With optB88-vdW on rev-vdW-DF2 geometries, we obtain for an ordered monolayer of the aminosilane C10H12F5NSi (O-H* + R-SiMe2(NMe2) → O-SiMe2R* + HNMe2, R = pentafluorophenyl) on 4H-SiC(0001), with one OH on each top Si atom (2.04 molecules per nm², 1 per cell) (remark: this kind of calculation missed its lab check; on the hexagonally stacked one of this polytype's two terraces; such changes were mostly too negative; the uncoated slab has two close forms, which differ in work function) a work function shift relative to the uncoated surface, from the vacuum potential step in the absence of band bending of 0.75 eV.
With optB88-vdW on rev-vdW-DF2 geometries, we obtain for an ordered monolayer of the thiol C8H18S (R-SH → RS* + ½ H2, R = octyl) on clean Cu(110) (3.72 molecules per nm², 1 per cell) (remark: this kind of calculation missed its lab check; without the metal adatoms that real thiolates bind; such changes were mostly too negative; noisy by about 0.05 eV; a thicker slab binds a little more weakly) a change in work function after coating (Δφ) of -0.61 eV.
Calculations on an ordered monolayer of the carboxylic acid C13H23F3O2 (R-COOH → RCOO* + ½ H2, R = 12,12,12-trifluorododecyl) on clean TiN(100) surface (4.48 molecules per nm², 2 per cell) with BEEF-vdW on rev-vdW-DF2 geometries (remark: this kind of calculation missed its lab check; such changes were mostly too negative) yield a change in work function after coating (Δφ) of 1.73 eV.
With optB88-vdW on rev-vdW-DF2 geometries, we obtain for an ordered monolayer of the aminosilane C22H49NSi (O-H* + R-SiMe2(NMe2) → O-SiMe2R* + HNMe2, R = octadecyl) on α-quartz SiO2(0001) surface with a geminal silanol density of 9.7 nm⁻² (3.25 molecules per nm², 2 per cell) (remark: this kind of calculation missed its lab check; such changes were mostly too negative) a work function shift relative to the uncoated surface, from the vacuum potential step in the absence of band bending of -1.39 eV.